Sc8RuCu2 (P-1), V(Sc)^{×} (next to 1 Cu and 1 Ru), 33-site supercell, all Δμ = 0 relative to the elemental phases by PBEsol (remark: doubtful: a label or description may not fit the structure that was computed) → E_f 1.91 eV
Ta2CrPd9 (P4/mmm), neutral Pd vacancy (site 1 of 4), 24-atom cell, from the pure elements by PBEsol → E_f 2.34 eV